Computed values

Formula & Space group & System & Functional & Remark & ²⁹Si Fermi contact term [MHz] & Anisotropic part b of the silicon-29 hyperfine interaction (where A∥ = a + 2b) [MHz] \\
\hline
silicon-I & - & molybdenum interstitial defect, charge +1, spin 1/2, about C3v symmetry, nucleus: Si with 4 Si at 2.35 to 2.36 Å, 4.52 Å from the atom with the most spin, mean of 3 alike & r2SCAN on HSE06 geometries & sensitive to the k-mesh; the isotropic part lacks core polarization & -5.18 & -0.38 \\
4H-silicon carbide & - & defect pair of a carbon vacancy and a boron-for-carbon substitution, 4H polytype, charge 0, spin 1/2, on the quasi-cubic site of C and the quasi-cubic site of C, about C1 symmetry, nucleus: Si with 3 C at 1.86 to 1.92 Å, 3.01 Å from the atom with the most spin & HSE06 hybrid DFT & rough, as it's sensitive to the k-mesh; the isotropic part lacks core polarization & -47.3 & -9.76 \\
α-quartz silica & P3$_{2}$21 & gold interstitial defect, charge +2, spin 1/2, about C2 symmetry, nucleus: Si with 4 O at 1.57 to 1.70 Å, 2.88 Å from the atom with the most spin, mean of 2 alike & DD-PBE0 on HSE06 geometries & the isotropic part lacks core polarization & 5.32 & 0.33 \\
beta-silicon nitride & - & defect pair of a phosphorus-for-silicon substitution and a carbon-for-nitrogen substitution, charge -1, spin 1/2, on the N site with 3 Si at a mean 1.74 Å, about Cs symmetry, nucleus: Si with 4 N at 1.71 to 1.74 Å, 5.87 Å from the atom with the most spin, mean of 2 alike & r2SCAN on HSE06 geometries & this charge is never the stable one; the isotropic part lacks core polarization & -18.6 & -0.97 \\